Simulation summary

Calculations on an O atom (bonded to 4 In; 3.39 Å from the defect) at an O vacancy with one H 2.6 Å away (charge -1; as H on metal; the missing O was bonded to 4 In; the metals nearest to the vacant site are In at 1.8 Å, In at 2.1 Å, In at 2.3 Å, In at 3.0 Å and In at 3.9 Å) in In2O3 in the amorphous phase with r2SCAN (remark: not checked against measurements; a learned potential made the glass; it may ionize in a larger cell; metals trap two of the electrons, and in HSE06 such forms are almost never as stable as charge +1; without the cell's charged background, about 0.2 eV higher per unit of positive charge; with the core hole its sign may differ) yield an initial-state contribution to the O 1s binding energy shift from the average over O atoms in the defect-free film of -0.40 eV and an initial-state contribution to the O 1s binding energy shift, referenced to the same atom with no defect present of -0.24 eV.
With r2SCAN, we obtain for an O atom (bonded to 1 In and 3 Zn; 3.28 Å from the defect) at interstitial H (charge -1; as a hydroxyl; nearest metals Zn at 2.4 Å, Zn at 2.4 Å, Zn at 2.4 Å, Zn at 2.4 Å and In at 2.5 Å) in amorphous In-Zn oxide (In:Zn = 1:2) (remark: not checked against measurements; a learned potential made the glass; it may ionize in a larger cell; metals trap two of the electrons, and in HSE06 such forms are almost never as stable as charge +1; without the cell's charged background, about 0.2 eV higher per unit of positive charge; with the core hole its sign may differ) an initial-state contribution to the O 1s binding energy shift from the average over O atoms in the defect-free film of -0.06 eV and an initial-state contribution to the O 1s binding energy shift, referenced to the same atom with no defect present of 0.01 eV.
Calculations on an O atom (bonded to 2 In and 2 Zn; 3.53 Å from the defect) at an O vacancy holding one H (charge +1; as H on metal; the missing O was bonded to 2 Ga and 1 Zn; nearest metals Ga at 1.7 Å, Zn at 2.1 Å, Ga at 2.8 Å, Zn at 2.9 Å and In at 3.4 Å) in In-Ga-Zn oxide (amorphous, 2:1:2 metal atomic ratio) with r2SCAN (remark: not checked against measurements; a learned potential made the glass; includes a lasting rearrangement of the glass; without the cell's charged background, about 0.2 eV higher per unit of positive charge; with the core hole its sign may differ) yield an initial-state contribution to the O 1s binding energy shift from the average over O atoms in the defect-free film of -0.60 eV and an initial-state contribution to the O 1s binding energy shift, referenced to the same atom with no defect present of 0.02 eV.
Calculations on an O atom (bonded to 3 In; 3.19 Å from the defect) at an O vacancy holding one H (charge +1; as H on metal; the missing O was bonded to 2 In and 2 Ga; nearest metals Ga at 1.9 Å, Ga at 2.4 Å, In at 2.4 Å, In at 2.8 Å and In at 3.4 Å) in In-Ga-Zn oxide (amorphous, 2:3:1 metal atomic ratio) with r2SCAN (remark: not checked against measurements; a learned potential made the glass; without the cell's charged background, about 0.2 eV higher per unit of positive charge; with the core hole its sign may differ) yield an initial-state contribution to the O 1s binding energy shift from the average over O atoms in the defect-free film of -0.35 eV and an initial-state contribution to the O 1s binding energy shift, referenced to the same atom with no defect present of 0.05 eV.
Calculations on an O atom (bonded to 3 Ga and 1 Zn; 3.29 Å from the defect) at interstitial H (charge +1; as a hydroxyl; nearest metals Zn at 2.5 Å, Ga at 2.6 Å, In at 2.6 Å, Ga at 2.8 Å and Ga at 2.8 Å) in In-Ga-Zn oxide (amorphous, 1:4:1 metal atomic ratio) with r2SCAN (remark: not checked against measurements; a learned potential made the glass; includes a lasting rearrangement of the glass; without the cell's charged background, about 0.2 eV higher per unit of positive charge; with the core hole its sign may differ) yield an initial-state contribution to the O 1s binding energy shift from the average over O atoms in the defect-free film of -0.06 eV and an initial-state contribution to the O 1s binding energy shift, referenced to the same atom with no defect present of -0.45 eV.
Calculations on an O atom (of a hydroxyl; neighbours Zn at 1.92 Å (which has 4 O), Zn at 2.13 Å (4 O); H at 0.967 Å; 0.97 Å from the defect) at interstitial H (charge -1; as a hydroxyl; nearest metals Zn at 2.5 Å, Zn at 2.6 Å, Zn at 2.7 Å, Zn at 2.7 Å and In at 2.9 Å) in non-crystalline In-Zn oxide of metal composition In:Zn = 1:3 with r2SCAN (remark: not checked against measurements; a learned potential made the glass; it may ionize in a larger cell; metals trap two of the electrons, and in HSE06 such forms are almost never as stable as charge +1; includes a lasting rearrangement of the glass; without the cell's charged background, about 0.2 eV higher per unit of positive charge; with the core hole its sign may differ) yield an initial-state contribution to the O 1s binding energy shift from the average over O atoms in the defect-free film of -0.09 eV and an initial-state contribution to the O 1s binding energy shift, referenced to the same atom with no defect present of 0.15 eV.
With r2SCAN, we obtain for an O atom (bonded to 4 In; 2.67 Å from the defect) at an O vacancy with one H 2.7 Å away (charge -1; as H on metal; the missing O was bonded to 1 In and 2 Zn; the metals nearest to the vacant site are Zn at 1.2 Å, Zn at 1.8 Å, In at 2.3 Å, Ga at 2.9 Å and Ga at 2.9 Å) in InGaZnO4 in the amorphous phase (remark: not checked against measurements; a learned potential made the glass; metals trap two of the electrons, and in HSE06 such forms are almost never as stable as charge +1; without the cell's charged background, about 0.2 eV higher per unit of positive charge; with the core hole its sign may differ) an initial-state contribution to the O 1s binding energy shift from the average over O atoms in the defect-free film of -0.28 eV and an initial-state contribution to the O 1s binding energy shift, referenced to the same atom with no defect present of -0.28 eV.
Calculations on an O atom (bonded to 2 Ga; 3.97 Å from the defect) at an O vacancy with two H 4.2 and 7.2 Å away (charge +2; as one H on metal and a hydroxyl; the missing O was bonded to 3 Ga; the metals nearest to the vacant site are Ga at 1.9 Å, Ga at 2.2 Å, Ga at 2.3 Å, Ga at 3.0 Å and Ga at 3.0 Å) in non-crystalline In-Ga oxide of metal composition In:Ga = 1:5 with r2SCAN (remark: not checked against measurements; a learned potential made the glass; without the cell's charged background, about 0.2 eV higher per unit of positive charge; with the core hole its sign may differ) yield an initial-state contribution to the O 1s binding energy shift from the average over O atoms in the defect-free film of -1.04 eV and an initial-state contribution to the O 1s binding energy shift, referenced to the same atom with no defect present of -0.05 eV.
With r2SCAN, we obtain for an O atom (neighbours In at 2.06 Å (which has 6 O), In at 2.18 Å (6 O), In at 2.24 Å (6 O), In at 2.48 Å (5 O); 2.58 Å from the defect) at an O vacancy holding one H (charge +1; as H on metal; the missing O was bonded to 2 In and 1 Ga; nearest metals Ga at 1.9 Å, In at 2.1 Å, In at 2.7 Å, In at 3.3 Å and In at 3.5 Å) in amorphous In-Ga oxide (In:Ga = 2:1) (remark: not checked against measurements; a learned potential made the glass; without the cell's charged background, about 0.2 eV higher per unit of positive charge; with the core hole its sign may differ) an initial-state contribution to the O 1s binding energy shift from the average over O atoms in the defect-free film of 0.34 eV and an initial-state contribution to the O 1s binding energy shift, referenced to the same atom with no defect present of 0.72 eV.
Calculations on an O atom (bonded to 1 In, 1 Ga and 1 Zn; to 1 In, 2 Ga and 1 Zn without the defect; 2.70 Å from the defect) at an O vacancy (charge 0; the missing O was bonded to 1 In and 2 Zn; nearest metals Zn at 1.6 Å, Zn at 1.7 Å, In at 1.8 Å, Zn at 2.8 Å and In at 3.0 Å) in amorphous In-Ga-Zn oxide (In:Ga:Zn = 1:1:4) with r2SCAN (remark: not checked against measurements; a learned potential made the glass; with the core hole its sign may differ) yield an initial-state contribution to the O 1s binding energy shift from the average over O atoms in the defect-free film of -0.49 eV and an initial-state contribution to the O 1s binding energy shift, referenced to the same atom with no defect present of -0.75 eV.
Calculations on an O atom (bonded to 1 In, 1 Ga and 1 Zn; 3.95 Å from the defect) at interstitial H (charge +1; as a hydroxyl; nearest metals Ga at 2.3 Å, In at 2.6 Å, In at 2.8 Å, Ga at 3.1 Å and In at 3.2 Å) in In-Ga-Zn oxide (amorphous, 2:1:1 metal atomic ratio) with r2SCAN (remark: not checked against measurements; a learned potential made the glass; includes a lasting rearrangement of the glass; without the cell's charged background, about 0.2 eV higher per unit of positive charge; with the core hole its sign may differ) yield an initial-state contribution to the O 1s binding energy shift from the average over O atoms in the defect-free film of -0.24 eV and an initial-state contribution to the O 1s binding energy shift, referenced to the same atom with no defect present of -0.15 eV.
With r2SCAN, we obtain for an O vacancy holding two H (charge 0) in amorphous In-Ga-Zn oxide (In:Ga:Zn = 3:1:1) (remark: not checked against measurements; a learned potential made the glass; with the core hole its sign may differ; some sites aren't minima in HSE06; some sites include a lasting rearrangement of the glass) an initial-state O 1s ⟨E_B(with defect) − E_B(without defect)⟩ over the same O atoms within 4 Å of the defect (average of 8 sites) of 0.01 eV, an initial-state O 1s binding energy shift (averaged over O atoms within 4 Å of the defect, relative to the same atoms in the defect-free structure, minimum of 8 sites) of -0.21 eV, an initial-state O 1s binding energy shift (averaged over O atoms within 4 Å of the defect, relative to the same atoms in the defect-free structure, maximum of 8 sites) of 0.20 eV and a 1σ dispersion of the initial-state O 1s binding energy shift among 8 sites, averaged per site over O within 4 Å of the defect, relative to the same atoms without the defect of 0.12 eV.
With r2SCAN, we obtain for an O atom (neighbours Ga at 1.91 Å (which has 4 O), Zn at 1.96 Å (4 O), Zn at 2.04 Å (4 O), Zn at 2.07 Å (4 O); 2.21 Å from the defect) at an O vacancy (charge +2; the missing O was bonded to 2 Ga and 2 Zn; nearest metals Ga at 2.1 Å, Zn at 2.2 Å, Zn at 2.4 Å, Ga at 2.4 Å and Zn at 3.2 Å) in amorphous In-Ga-Zn oxide (In:Ga:Zn = 2:1:3) (remark: not checked against measurements; a learned potential made the glass; without the cell's charged background, about 0.2 eV higher per unit of positive charge; with the core hole its sign may differ) an initial-state contribution to the O 1s binding energy shift from the average over O atoms in the defect-free film of 0.45 eV and an initial-state contribution to the O 1s binding energy shift, referenced to the same atom with no defect present of 0.76 eV.
Calculations on an O atom (neighbours Ga at 1.91 Å (which has 4 O), Zn at 1.96 Å (3 O), Zn at 2.07 Å (4 O), Zn at 2.14 Å (4 O); 3.06 Å from the defect) at an O vacancy with one H 2.2 Å away (charge -1; as H on metal; the missing O was bonded to 1 Ga and 3 Zn; the metals nearest to the vacant site are Ga at 1.5 Å, Zn at 1.7 Å, Zn at 1.8 Å, Zn at 2.0 Å and Ga at 3.3 Å) in amorphous Ga-Zn oxide (Ga:Zn = 1:1) with r2SCAN (remark: not checked against measurements; a learned potential made the glass; metals trap two of the electrons; without the cell's charged background, about 0.2 eV higher per unit of positive charge; with the core hole its sign may differ) yield an initial-state contribution to the O 1s binding energy shift from the average over O atoms in the defect-free film of 0.56 eV and an initial-state contribution to the O 1s binding energy shift, referenced to the same atom with no defect present of 0.48 eV.
Calculations on an O atom (bonded to 1 Ga and 2 Zn; 3.35 Å from the defect) at interstitial H (charge -1; as H on metal; nearest metals Zn at 1.6 Å, Ga at 1.8 Å, Zn at 2.9 Å, Ga at 3.0 Å and Ga at 3.3 Å) in amorphous In-Ga-Zn oxide (In:Ga:Zn = 1:1:2) with r2SCAN (remark: not checked against measurements; a learned potential made the glass; usually not the lowest form at this charge; includes a lasting rearrangement of the glass; without the cell's charged background, about 0.2 eV higher per unit of positive charge; with the core hole its sign may differ) yield an initial-state contribution to the O 1s binding energy shift from the average over O atoms in the defect-free film of -0.18 eV and an initial-state contribution to the O 1s binding energy shift, referenced to the same atom with no defect present of 0.17 eV.
Calculations on an O atom (bonded to 2 Ga and 2 Zn; 3.02 Å from the defect) at an O vacancy (charge 0; the missing O was bonded to 2 Ga and 1 Zn; nearest metals Ga at 1.3 Å, Zn at 1.8 Å, Ga at 2.4 Å, Ga at 2.9 Å and Zn at 3.5 Å) in amorphous Ga-Zn oxide (Ga:Zn = 5:1) with r2SCAN (remark: not checked against measurements; a learned potential made the glass; with the core hole its sign may differ) yield an initial-state contribution to the O 1s binding energy shift from the average over O atoms in the defect-free film of 0.01 eV and an initial-state contribution to the O 1s binding energy shift, referenced to the same atom with no defect present of 0.21 eV.
Calculations on an O atom (bonded to 1 In and 3 Ga; 3.91 Å from the defect) at interstitial H (charge -1; as H on metal; nearest metals In at 1.9 Å, In at 2.0 Å, In at 2.7 Å, In at 2.9 Å and In at 3.5 Å) in In-Ga-Zn oxide (amorphous, 4:1:1 metal atomic ratio) with r2SCAN (remark: not checked against measurements; a learned potential made the glass; usually not the lowest form at this charge; without the cell's charged background, about 0.2 eV higher per unit of positive charge; with the core hole its sign may differ) yield an initial-state contribution to the O 1s binding energy shift from the average over O atoms in the defect-free film of 0.80 eV and an initial-state contribution to the O 1s binding energy shift, referenced to the same atom with no defect present of 0.01 eV.
With r2SCAN, we obtain for an O atom (bonded to 4 In; 3.06 Å from the defect) at an O vacancy holding two H (charge 0; as two H on metals; the missing O was bonded to 3 In and 1 Zn; nearest metals In at 2.0 Å, In at 2.1 Å, In at 2.4 Å, Zn at 2.7 Å and In at 3.3 Å) in non-crystalline In-Zn oxide of metal composition In:Zn = 2:1 (remark: not checked against measurements; a learned potential made the glass; with the core hole its sign may differ) an initial-state contribution to the O 1s binding energy shift from the average over O atoms in the defect-free film of -0.04 eV and an initial-state contribution to the O 1s binding energy shift, referenced to the same atom with no defect present of 0.04 eV.
With r2SCAN, we obtain for an O atom (bonded to 2 Ga and 1 Zn; 3.19 Å from the defect) at an O vacancy (charge +2; the missing O was bonded to 1 In and 2 Ga; nearest metals Ga at 2.1 Å, Ga at 2.3 Å, In at 3.2 Å, In at 3.4 Å and Ga at 3.5 Å) in In-Ga-Zn oxide (amorphous, 1:2:1 metal atomic ratio) (remark: not checked against measurements; a learned potential made the glass; the structure isn't a minimum in HSE06; includes a lasting rearrangement of the glass; without the cell's charged background, about 0.2 eV higher per unit of positive charge; with the core hole its sign may differ) an initial-state contribution to the O 1s binding energy shift from the average over O atoms in the defect-free film of -0.26 eV and an initial-state contribution to the O 1s binding energy shift, referenced to the same atom with no defect present of 0.07 eV.
With r2SCAN, we obtain for an O atom (bonded to 2 In and 2 Zn; 3.81 Å from the defect) (the higher in shift of 2 such) at interstitial H (charge -1; as a hydroxyl; nearest metals In at 2.6 Å, In at 2.7 Å, In at 3.2 Å, In at 3.2 Å and In at 3.4 Å) in non-crystalline In-Zn oxide of metal composition In:Zn = 1:1 (remark: not checked against measurements; a learned potential made the glass; it may ionize in a larger cell; metals trap two of the electrons, and in HSE06 such forms are almost never as stable as charge +1; without the cell's charged background, about 0.2 eV higher per unit of positive charge; with the core hole its sign may differ) an initial-state contribution to the O 1s binding energy shift from the average over O atoms in the defect-free film of -0.01 eV and an initial-state contribution to the O 1s binding energy shift, referenced to the same atom with no defect present of -0.09 eV.
With r2SCAN, we obtain for an O atom (bonded to 2 In and 2 Zn; 2.79 Å from the defect) at an O vacancy holding one H (charge -1; as H on metal; the missing O was bonded to 2 In, 1 Ga and 1 Zn; nearest metals Ga at 1.8 Å, In at 2.1 Å, In at 2.2 Å, Zn at 2.2 Å and In at 3.5 Å) in In-Ga-Zn oxide (amorphous, 5:1:3 metal atomic ratio) (remark: not checked against measurements; a learned potential made the glass; it may ionize in a larger cell; metals trap two of the electrons, and in HSE06 such forms are almost never as stable as charge +1; without the cell's charged background, about 0.2 eV higher per unit of positive charge; with the core hole its sign may differ) an initial-state contribution to the O 1s binding energy shift from the average over O atoms in the defect-free film of -0.46 eV and an initial-state contribution to the O 1s binding energy shift, referenced to the same atom with no defect present of -0.06 eV.
With r2SCAN, we obtain for an O atom (bonded to 3 Ga; 3.14 Å from the defect) at an O vacancy (charge +2; the missing O was bonded to 3 Ga; nearest metals Ga at 1.9 Å, Ga at 2.4 Å, Ga at 2.7 Å, Ga at 3.0 Å and Ga at 3.2 Å) in Ga2O3 in the amorphous phase (remark: not checked against measurements; a learned potential made the glass; without the cell's charged background, about 0.2 eV higher per unit of positive charge; with the core hole its sign may differ) an initial-state contribution to the O 1s binding energy shift from the average over O atoms in the defect-free film of 0.37 eV and an initial-state contribution to the O 1s binding energy shift, referenced to the same atom with no defect present of 0.02 eV.
With r2SCAN, we obtain for an O atom (bonded to 4 In; 3.93 Å from the defect) at an O vacancy with one H 3.1 Å away (charge -1; as H on metal; the missing O was bonded to 4 In; the metals nearest to the vacant site are In at 1.7 Å, In at 1.9 Å, In at 2.2 Å, In at 3.1 Å and In at 3.7 Å) in In-Ga-Zn oxide (amorphous, 10:1:1 metal atomic ratio) (remark: not checked against measurements; a learned potential made the glass; it may ionize in a larger cell; metals trap two of the electrons, and in HSE06 such forms are almost never as stable as charge +1; without the cell's charged background, about 0.2 eV higher per unit of positive charge; with the core hole its sign may differ) an initial-state contribution to the O 1s binding energy shift from the average over O atoms in the defect-free film of 0.64 eV and an initial-state contribution to the O 1s binding energy shift, referenced to the same atom with no defect present of 0.17 eV.
Calculations on an O atom (bonded to 4 In; 3.72 Å from the defect) at an O vacancy (charge 0; the missing O was bonded to 3 In and 1 Zn; nearest metals In at 2.0 Å, In at 2.2 Å, In at 2.5 Å, Zn at 3.3 Å and In at 3.5 Å) in amorphous In-Zn oxide (In:Zn = 5:1) with r2SCAN (remark: not checked against measurements; a learned potential made the glass; it may ionize in a larger cell; with the core hole its sign may differ) yield an initial-state contribution to the O 1s binding energy shift from the average over O atoms in the defect-free film of 0.04 eV and an initial-state contribution to the O 1s binding energy shift, referenced to the same atom with no defect present of 0.07 eV.
With r2SCAN, we obtain for an O atom (bonded to 2 In and 1 Ga; 2.48 Å from the defect) at interstitial H (charge -1; as a hydroxyl; nearest metals Ga at 2.4 Å, Ga at 2.5 Å, Zn at 2.5 Å, In at 2.7 Å and In at 2.7 Å) in In-Ga-Zn oxide (amorphous, 3:2:1 metal atomic ratio) (remark: not checked against measurements; a learned potential made the glass; it may ionize in a larger cell; metals trap two of the electrons, and in HSE06 such forms are almost never as stable as charge +1; without the cell's charged background, about 0.2 eV higher per unit of positive charge; with the core hole its sign may differ) an initial-state contribution to the O 1s binding energy shift from the average over O atoms in the defect-free film of -0.48 eV and an initial-state contribution to the O 1s binding energy shift, referenced to the same atom with no defect present of -0.21 eV.
With r2SCAN, we obtain for an O atom (bonded to 4 Zn; 2.78 Å from the defect) at an O vacancy holding one H (charge -1; as H on metal; the missing O was bonded to 1 Ga and 3 Zn; nearest metals Ga at 1.6 Å, Zn at 1.7 Å, Zn at 2.1 Å, Zn at 2.2 Å and Zn at 3.0 Å) in non-crystalline Ga-Zn oxide of metal composition Ga:Zn = 1:5 (remark: not checked against measurements; a learned potential made the glass; it may ionize in a larger cell; metals trap two of the electrons, and in HSE06 such forms are almost never as stable as charge +1; without the cell's charged background, about 0.2 eV higher per unit of positive charge; with the core hole its sign may differ) an initial-state contribution to the O 1s binding energy shift from the average over O atoms in the defect-free film of 0.41 eV and an initial-state contribution to the O 1s binding energy shift, referenced to the same atom with no defect present of -0.14 eV.
Calculations on an O atom (bonded to 2 In and 1 Ga; to 3 In and 1 Ga without the defect; 3.27 Å from the defect) at interstitial H (charge +1; as a hydroxyl; nearest metals In at 2.7 Å, In at 2.7 Å, In at 2.8 Å, In at 2.9 Å and In at 3.0 Å) in non-crystalline In-Ga oxide of metal composition In:Ga = 3:1 with r2SCAN (remark: not checked against measurements; a learned potential made the glass; includes a lasting rearrangement of the glass; without the cell's charged background, about 0.2 eV higher per unit of positive charge; with the core hole its sign may differ) yield an initial-state contribution to the O 1s binding energy shift from the average over O atoms in the defect-free film of -0.30 eV and an initial-state contribution to the O 1s binding energy shift, referenced to the same atom with no defect present of -0.44 eV.
Calculations on an O atom (bonded to 2 In and 2 Zn; to 1 In and 2 Zn without the defect; 3.12 Å from the defect) at an O vacancy with one H 2.7 Å away (charge -1; as H on metal; the missing O was bonded to 1 In, 1 Ga and 1 Zn; the metals nearest to the vacant site are Ga at 1.6 Å, Zn at 1.7 Å, In at 2.3 Å, Zn at 3.2 Å and Zn at 3.7 Å) in In-Ga-Zn oxide (amorphous, 5:1:6 metal atomic ratio) with r2SCAN (remark: not checked against measurements; a learned potential made the glass; it may ionize in a larger cell; metals trap two of the electrons, and in HSE06 such forms are almost never as stable as charge +1; without the cell's charged background, about 0.2 eV higher per unit of positive charge; with the core hole its sign may differ) yield an initial-state contribution to the O 1s binding energy shift from the average over O atoms in the defect-free film of -0.06 eV and an initial-state contribution to the O 1s binding energy shift, referenced to the same atom with no defect present of 0.11 eV.
With r2SCAN, we obtain for an O atom (bonded to 1 Ga and 3 Zn; 3.05 Å from the defect) at an O vacancy holding one H (charge -1; as H on metal; the missing O was bonded to 1 Ga and 3 Zn; nearest metals Ga at 1.8 Å, Zn at 2.1 Å, Zn at 2.2 Å, Zn at 2.8 Å and Zn at 3.2 Å) in non-crystalline Ga-Zn oxide of metal composition Ga:Zn = 1:2 (remark: not checked against measurements; a learned potential made the glass; metals trap two of the electrons, and in HSE06 such forms are almost never as stable as charge +1; without the cell's charged background, about 0.2 eV higher per unit of positive charge; with the core hole its sign may differ) an initial-state contribution to the O 1s binding energy shift from the average over O atoms in the defect-free film of 0.45 eV and an initial-state contribution to the O 1s binding energy shift, referenced to the same atom with no defect present of -0.13 eV.
Calculations on an O atom (bonded to 3 Ga; to 2 Ga without the defect; 2.96 Å from the defect) at an O vacancy holding two H (charge +2; as one H on metal and a hydroxyl; the missing O was bonded to 2 Ga and 1 Zn; nearest metals Zn at 1.7 Å, Ga at 1.8 Å, Ga at 3.1 Å, Ga at 3.3 Å and Ga at 3.3 Å) in non-crystalline Ga-Zn oxide of metal composition Ga:Zn = 2:1 with r2SCAN (remark: not checked against measurements; a learned potential made the glass; includes a lasting rearrangement of the glass; without the cell's charged background, about 0.2 eV higher per unit of positive charge; with the core hole its sign may differ) yield an initial-state contribution to the O 1s binding energy shift from the average over O atoms in the defect-free film of 0.14 eV and an initial-state contribution to the O 1s binding energy shift, referenced to the same atom with no defect present of 0.61 eV.
Calculations on an O atom (bonded to 3 Ga; 3.31 Å from the defect) at interstitial H (charge -1; as H on metal; nearest metals Ga at 1.5 Å, In at 2.7 Å, Ga at 2.8 Å, Ga at 3.5 Å and Ga at 3.6 Å) in non-crystalline In-Ga oxide of metal composition In:Ga = 1:2 with r2SCAN (remark: not checked against measurements; a learned potential made the glass; usually not the lowest form at this charge; includes a lasting rearrangement of the glass; without the cell's charged background, about 0.2 eV higher per unit of positive charge; with the core hole its sign may differ) yield an initial-state contribution to the O 1s binding energy shift from the average over O atoms in the defect-free film of 0.06 eV and an initial-state contribution to the O 1s binding energy shift, referenced to the same atom with no defect present of 0.19 eV.
With r2SCAN, we obtain for an O atom (bonded to 2 Ga and 1 Zn; 3.74 Å from the defect) at interstitial H (charge +1; as a hydroxyl; nearest metals Zn at 2.2 Å, Zn at 2.4 Å, Ga at 2.4 Å, In at 2.7 Å and Zn at 2.8 Å) in In-Ga-Zn oxide (amorphous, 1:3:6 metal atomic ratio) (remark: not checked against measurements; a learned potential made the glass; without the cell's charged background, about 0.2 eV higher per unit of positive charge; with the core hole its sign may differ) an initial-state contribution to the O 1s binding energy shift from the average over O atoms in the defect-free film of 0.04 eV and an initial-state contribution to the O 1s binding energy shift, referenced to the same atom with no defect present of 0.05 eV.